With r2SCAN+rVV10, we obtain for AgIn3P2Te2 [P-4m2] a total magnetic moment per atom of 0.00 Bohr magnetons per atom.